First-principles data

1. monoclinic HgMo₃Se₆ (C2/m, no. 12): r²SCAN+rVV10 with the gap of HSE06, with independent particles highest principal refractive index at 1550 nm 3.95
2. MoN2H2 (P63/mmc): r²SCAN+rVV10 with the gap of HSE06, with independent particles highest principal refractive index at 1550 nm 3.25
3. 2H-MoTe2 (P63/mmc), gap: HSE06, wavelength: 1550, height: 310: r²SCAN+D4 with the gap of HSE06, with independent particles highest principal refractive index at 1550 nm 4.28
4. hexagonal CrN₂H₂ (P6₃/mmc, no. 194): r²SCAN+rVV10 with the gap of HSE06, with independent particles highest principal refractive index at 1550 nm 3.84
5. beta-silicon triboride: r²SCAN with the gap of HSE06, with independent particles highest principal refractive index at 1550 nm 3.36
6. trigonal Hg₃W₈Se₁₆ (P-3m1, no. 164): r²SCAN+rVV10 with the gap of HSE06, with independent particles highest principal refractive index at 1550 nm 3.55
7. VTcN4H4 (Pmma): r²SCAN+rVV10 with the gap of HSE06, with independent particles highest principal refractive index at 1550 nm 3.43
8. MgMo2N4H2 (P-3m1): r²SCAN+rVV10 with the gap of HSE06, with independent particles highest principal refractive index at 1550 nm 3.41
9. monoclinic In₄Te₇Se₃ (Pm, no. 6): r²SCAN+rVV10 with the gap of HSE06, with independent particles highest principal refractive index at 1550 nm 3.95
10. monoclinic Ag₂HgGeSeS₃ (Cm, no. 8): r²SCAN with the gap of HSE06, with independent particles highest principal refractive index at 1550 nm 2.87
11. tetragonal AgAlGe₂P₄ (I-42m, no. 121): r²SCAN with the gap of HSE06, with independent particles highest principal refractive index at 1550 nm 3.62
12. tetragonal CuGaGeSiP₄ (I-4, no. 82): r²SCAN with the gap of HSE06, with independent particles highest principal refractive index at 1550 nm 3.38
13. AgAuSb2Te4 (C2/c): r²SCAN with the gap of HSE06, with independent particles highest principal refractive index at 1550 nm 4.14
14. cubic Cd₄Te₃Se (P-43m, no. 215): r²SCAN+rVV10 with the gap of HSE06, with independent particles highest principal refractive index at 1550 nm 2.69
15. monoclinic AgCuSb₂Se₄ (C2/c, no. 15): r²SCAN with the gap of HSE06, with independent particles highest principal refractive index at 1550 nm 3.75
16. hexagonal W₂Si₃As₃Se₄ (P-6, no. 174): r²SCAN+rVV10 with the gap of HSE06, with independent particles highest principal refractive index at 1550 nm 3.42
17. tetragonal PtIn₂Se₄ (I4/m, no. 87): r²SCAN+rVV10 with the gap of HSE06, with independent particles highest principal refractive index at 1550 nm 2.98
18. ZrS2 (P-3m1): r²SCAN with the gap of HSE06, with independent particles highest principal refractive index at 1550 nm 3.12
19. hexagonal lithium borocarbide (P6₃/mmc, no. 194): r²SCAN with the gap of HSE06, with independent particles highest principal refractive index at 1550 nm 3.29
20. orthorhombic Zn₁₂GaAl₃Sb₈Te₁₀ (P2₁2₁2, no. 18): r²SCAN+rVV10 with the gap of HSE06, with independent particles highest principal refractive index at 1550 nm 3.13
21. CuGa2AsS2 (I-4m2): r²SCAN with the gap of HSE06, with independent particles highest principal refractive index at 1550 nm 2.92
22. Cd3Ge2Te3Se2 (R3m): r²SCAN+rVV10 with the gap of HSE06, with independent particles highest principal refractive index at 1550 nm 4.00
23. tetragonal Li₃Zr₂TiRh₃Sn₂Ge (I-4m2, no. 119): r²SCAN+rVV10 with the gap of HSE06, with independent particles highest principal refractive index at 1550 nm 4.20
24. monoclinic AgGeSbS₃ (P2₁/c, no. 14): r²SCAN with the gap of HSE06, with independent particles highest principal refractive index at 1550 nm 3.12